## bare α-Al2O3(0001), N atom (in C2H6N; bonded to 2 C, and to Al of the surface) of the adsorbed product of the step SiMe2(NMe2)2 → SiMe2(NMe2)* + NMe2*, coverage 0.73 per nm²
r2SCAN+rVV10 results
remark: the product may have lower forms
bond length d(N-C): 1.44 Å
N(adsorbate)-Al(surface) bond distance: 1.82 Å
z − z(top heavy atom of the adsorbate-free surface): 2.3 Å

## pristine surface of amorphous InGaZnO4, N atom (in C8H24N4Ta; bonded to 2 C and Ta, and to Ga of the surface) of the adsorbed product of the step Ta(NMe2)5 → Ta(NMe2)4* + NMe2*, coverage 0.86 per nm²
r2SCAN+rVV10 results
remark: one small patch, and a learned potential made the glass; the product may have lower forms
bond length d(N-C): 1.48 Å
bond length d(N-Ta): 2.38 Å
N(adsorbate)-Ga(surface) bond distance: 1.94 Å
z − z(top heavy atom of the adsorbate-free surface): -0.1 Å

## bare (100)-oriented silicon surface with asymmetric dimers in a primitive (2×2) pattern, N atom (bonded to 2 C and Sn, and to Si of the surface) of intact adsorbed Sn(NMe2)4, coverage 0.85 per nm²
r2SCAN+rVV10 results
remark: at best metastable, as a reacted form is lower
bond length d(N-C): 1.50 Å
bond length d(N-Sn): 2.29 Å
N(adsorbate)-Si(surface) bond distance: 1.93 Å
z − z(top heavy atom of the adsorbate-free surface): 1.7 Å

## bare (111)-oriented rhodium surface, N atom (bonded to 2 C and Hf, and to Rh of the surface; one of 3 alike) of intact adsorbed HfCp(NMe2)3, coverage 1.01 per nm²
r2SCAN+rVV10 results
bond length d(N-C): 1.46 Å
bond length d(N-Hf): 2.17 Å
N(adsorbate)-Rh(surface) bond distance: 2.14 Å
z − z(top heavy atom of the adsorbate-free surface): 2.3 Å

## bare C54-TiSi2(001), N atom (in C12H29N3Ta; bonded to 2 C and Ta) of reacted Ta(NtBu)(NEt2)3 (split into C12H29N3Ta (on Si and Ti) and C4H10N (on Si and Ti)), coverage 0.64 per nm²
r2SCAN+rVV10 results
remark: the thin slab distorts; the surface is metastable, as it has a lower form; other products may be lower
bond length d(N-C): 1.47 Å
bond length d(N-Ta): 2.03 Å
z − z(top heavy atom of the adsorbate-free surface): 3.6 Å

## clean (0001) surface of hexagonal La2O3, N atom (in C2H6N; bonded to 2 C, and to 2 La of the surface) of the adsorbed product of the step SiMe3(NMe2) → SiMe3* + NMe2*, coverage 0.83 per nm²
r2SCAN+rVV10 results
remark: the product may have lower forms
bond length d(N-C): 1.45 Å
min. N-La bond length (to surface): 2.59 Å
longest adsorbate–surface N–La bond: 2.64 Å
z − z(top heavy atom of the adsorbate-free surface): 1.3 Å

## OH-terminated α-cristobalite SiO2(101) bearing 4.9 single Si–OH groups per square nanometer, N atom (in a molecule with no bond to the surface; bonded to 2 C and Si; accepting an H bond from O) of intact adsorbed SiH(NMe2)3, coverage 0.61 per nm²
r2SCAN+rVV10 results
bond length d(N-C): 1.47 Å
bond length d(N-Si): 1.77 Å
H-bond distance as acceptor, measured to the H on the donor O: 1.62 Å
z − z(top heavy atom of the adsorbate-free surface): 2.1 Å

## fluorinated monoclinic HfO2(-111) with a surface F density of 18.3 × 10¹⁴ cm⁻², N atom (bonded to 2 C and Si, and to Hf of the surface) of intact adsorbed SiMe3(NMe2), coverage 0.76 per nm²
r2SCAN+rVV10 results
remark: the surface is metastable, as it has a lower form; a bond of the surface opens
bond length d(N-C): 1.50 Å
bond length d(N-Si): 1.85 Å
N(adsorbate)-Hf(surface) bond distance: 2.28 Å
z − z(top heavy atom of the adsorbate-free surface): 2.0 Å

## bare (111)-oriented iridium surface, N atom (bonded to 2 C and Ti, and to Ir of the surface; one of 3 alike) of intact adsorbed Ti(NMe2)4, coverage 0.98 per nm²
r2SCAN+rVV10 results
bond length d(N-C): 1.47 Å
bond length d(N-Ti): 2.04 Å
N(adsorbate)-Ir(surface) bond distance: 2.15 Å
z − z(top heavy atom of the adsorbate-free surface): 2.3 Å

## 4H-SiC, nitrogen interstitial paired with a nitrogen interstitial, 4H polytype, charge -2, Cs symmetry
RPBE at r2SCAN's lattice results
remark: further local modes may be missing
minimum N-C bond distance at the defect site: 1.438 Å
2nd-shortest N-C bond distance at the defect site: 1.439 Å

## bare (110)-oriented molybdenum surface, N atom (bonded to 2 C and Ta, and to Mo of the surface; one of 3 alike) of intact adsorbed Ta(NMe2)5, coverage 0.89 per nm²
r2SCAN+rVV10 results
remark: partly dissociated, with a bond stretched by over 18%; at best metastable, as a reacted form is lower
bond length d(N-C): 1.46 Å
bond length d(N-Ta): 2.19 Å
N(adsorbate)-Mo(surface) bond distance: 2.30 Å
z − z(top heavy atom of the adsorbate-free surface): 2.4 Å

## bare NiAl (110) substrate, N atom (bonded to 2 C and Si) of intact adsorbed SiH2(NMe2)2, coverage 1.08 per nm²
r2SCAN+rVV10 results
bond length d(N-C): 1.45 Å
bond length d(N-Si): 1.72 Å
z − z(top heavy atom of the adsorbate-free surface): 3.0 Å